- monoclinic MgZnO2 (Cm), -1.5% biaxial strain parallel to (001): PET-OMat-S+D3(BJ) (machine-learned potential) strain energy 3.108 meV atom⁻¹, mean in-plane stress (negative in compression) -2.792 GPa
- wurtzite aluminium antimonide (P63mc), +3% [11-20]/[0001] shear strain: PET-MAD-S 1.6 (machine-learned potential) strain energy 1.979 meV atom⁻¹, shear stress 0.700 GPa
- HfNbTi2O8 (Cm), +0.8% biaxial strain in the (100) plane: SevenNet-l3i5 (machine-learned potential) strain energy 1.178 meV atom⁻¹, mean in-plane stress (negative in compression) 1.769 GPa
- trigonal Na3ClI2 (P-3m1), -1.5% biaxial strain parallel to (0001): PBE+D3 strain energy 1.718 meV atom⁻¹, mean in-plane stress (negative in compression) -0.566 GPa
- rhombohedral ScNbC2 (R-3m), +0.5% biaxial strain parallel to (0001): AM05 (remark: doubtful: it includes the strain energy of another functional's geometry) strain energy 3.397 meV atom⁻¹
- CuAu-I ordered InGaAs2, +0.8% biaxial strain parallel to (001): GGA-PBEsol strain energy 0.860 meV atom⁻¹, mean in-plane stress (negative in compression) 0.696 GPa
- cubic CsK3Cl4 (Pm-3m), +1.6% biaxial strain parallel to (001): r²SCAN strain energy 0.997 meV atom⁻¹, mean in-plane stress (negative in compression) 0.665 GPa
- Ga4TeSe3 (P3m1), -3% biaxial strain in the (0001) plane, other dimensions held: RPBE+D3 strain energy 17.57 meV atom⁻¹, mean in-plane stress (negative in compression) -3.647 GPa
- tetragonal HfZr2NbO8 (P-4m2), +0.75% biaxial strain parallel to (001): PET-OMAD-S (machine-learned potential) strain energy 2.233 meV atom⁻¹, mean in-plane stress (negative in compression) 4.338 GPa
- cubic rubidium bromide (RbBr) (Pm-3m), +4.5% [001]/[110] shear strain: r²SCAN strain energy 1.721 meV atom⁻¹, shear stress 0.351 GPa
- rhombohedral AgCo7O8 (R-3m), uniaxial strain ∥ [0001]: +1.5%: CHGNet 0.3.0 (machine-learned potential) (remark: doubtful: it relaxed to a cell whose proportions differ from the given one's by over 8%) strain energy 0.360 meV atom⁻¹, uniaxial tensile stress (negative in compression) 0.903 GPa
- BiSbS3, isolated sheet, biaxially strained in plane by -1.6%: MACE-MPA-0 (machine-learned potential) strain energy 3.441 meV atom⁻¹, avg. in-plane σ_2D (tension > 0) -1.270 N/m
- orthorhombic WMo (Pmmm), -1.5% biaxial strain parallel to (100): EAM (force field) strain energy 11.98 meV atom⁻¹, mean in-plane stress (negative in compression) -8.085 GPa
- trigonal Sn2Si4C5Ge (P3m1), +3% biaxial strain in (0001), no Poisson relaxation: PET-OMat-S (machine-learned potential) strain energy 23.86 meV atom⁻¹, mean in-plane stress (negative in compression) 8.544 GPa
- orthorhombic NiCoPt2 (Cmmm), -2% biaxial strain parallel to (010): MACE-MPA-0 (machine-learned potential) strain energy 10.35 meV atom⁻¹, mean in-plane stress (negative in compression) -6.633 GPa
- orthorhombic BaMgTe2O7 (Ama2), uniaxial strain ∥ [100]: +3%: PET-OMat-S (machine-learned potential) strain energy 6.931 meV atom⁻¹, uniaxial tensile stress (negative in compression) 4.986 GPa
- In2Ga8As5Sb5 (Cm), +1% biaxial strain in the (001) plane: PET-OMat-S (machine-learned potential) strain energy 1.640 meV atom⁻¹, mean in-plane stress (negative in compression) 0.929 GPa
- zinc-blende gallium monoarsenide (F-43m), uniaxial strain ∥ [110]: +4.5%: MACE-MPA-0 (machine-learned potential) strain energy 11.76 meV atom⁻¹, uniaxial tensile stress (negative in compression) 3.389 GPa
- TiSnS2Se2 (P3m1), -3% biaxial strain in the (0001) plane: PBE+D3(BJ) strain energy 18.30 meV atom⁻¹, mean in-plane stress (negative in compression) -4.567 GPa
- graphite (carbon) (P63/mmc), +3% biaxial strain in (0001), no Poisson relaxation: vdW-DF strain energy 54.78 meV atom⁻¹, mean in-plane stress (negative in compression) 29.55 GPa
- tetragonal Ir2ZnB2 (I4/mmm), -1.2% biaxial strain parallel to (001): GGA-PBE strain energy 3.279 meV atom⁻¹, mean in-plane stress (negative in compression) -3.904 GPa
- monoclinic ZrTiTa2Ir4Si4 (Pm), -1% biaxial strain parallel to (001): PET-OMAD-S (machine-learned potential) strain energy 3.536 meV atom⁻¹, mean in-plane stress (negative in compression) -3.824 GPa
- trigonal Cd3Mg3S5Te (P3m1), +2.25% [0001]/[1-100] shear strain: MACE-MPA-0+D3(BJ) (machine-learned potential) strain energy 0.333 meV atom⁻¹, shear stress 0.157 GPa
- matlockite-type SrFBr (P4/nmm), -2% uniaxial strain along [110]: r²SCAN strain energy 1.611 meV atom⁻¹, uniaxial tensile stress (negative in compression) -1.110 GPa
- rhombohedral In2AlGaO6 (R3), +2.4% biaxial strain parallel to (0001): r²SCAN strain energy 16.14 meV atom⁻¹, mean in-plane stress (negative in compression) 9.718 GPa
- monoclinic Zn5S3Se2 (Cm), uniaxial strain ∥ [001]: +1%: Stillinger-Weber (force field) strain energy 0.633 meV atom⁻¹, uniaxial tensile stress (negative in compression) 1.004 GPa
- Bi2SbSe3 (P3m1), -1% biaxial strain in the (0001) plane: PET-OMAD-S+D3(BJ) (machine-learned potential) strain energy 0.749 meV atom⁻¹, mean in-plane stress (negative in compression) -0.453 GPa
- Si3Ge3N8 (Cc), +5.4% shear strain between [001] and [010]: r2SCAN+rVV10 strain energy 11.96 meV atom⁻¹, shear stress 6.265 GPa
- rhombohedral Pb4SeTe3 (R-3m), uniaxial strain ∥ [11-20]: +1.5%: GGA-PBE strain energy 1.086 meV atom⁻¹, uniaxial tensile stress (negative in compression) 0.694 GPa
- willemite-II trisilicon tetranitride, uniaxial strain ∥ [001]: +0.8%: PET-MAD-S 1.6+D3(BJ) (machine-learned potential) strain energy 0.437 meV atom⁻¹, uniaxial tensile stress (negative in compression) 1.900 GPa
- rhombohedral scandium orthoaluminate (ScAlO3) (R32), +2.4% strain along [0001], no Poisson relaxation: GGA-PBE strain energy 5.457 meV atom⁻¹, uniaxial tensile stress (negative in compression) 7.285 GPa
- orthorhombic HfSnO4 (Cmmm), +3% biaxial strain parallel to (001): GGA-PBE strain energy 20.93 meV atom⁻¹, mean in-plane stress (negative in compression) 8.302 GPa